Simulation summary

Compound  System  Method  Remark  Core-level C 1s binding-energy shift (relative to C bonded to 3 H and Al in gaseous AlMe3) [eV]
amorphous HfO$_2$ surface at a coverage of 6.7 F atoms per nm²  C atom (bonded to 3 H and Al; C-Al 1.94 Å) of intact adsorbed AlMe3, coverage 0.84 per nm²  PBEsol ΔSCF on r2SCAN+rVV10 geometries  not checked against measurements; one small patch, and a learned potential made the glass; the surface is metastable, as it has a lower form  -1.16